First-principles data

r2SCAN gives the (10-10) surface plane of SrAg<sub>5</sub> (P6/mmm, No. 191) (outermost layer Ag, subsurface 2 Ag and, on the other side, outermost layer SrAg, subsurface Ag) a mean surface energy of 0.81 J/m² and a mean tensile surface stress averaged over directions of 0.8 N/m. r2SCAN gives the (010) surface plane of ScTi<sub>3</sub>N<sub>4</sub> (Cmmm, No. 65) (outermost layer Ti<sub>2</sub>N<sub>2</sub>, subsurface ScTiN<sub>2</sub> and, on the other side, outermost layer ScTiN<sub>2</sub>, subsurface Ti<sub>2</sub>N<sub>2</sub>) a mean surface energy of 1.45 J/m² and a mean tensile surface stress averaged over directions of 3.6 N/m.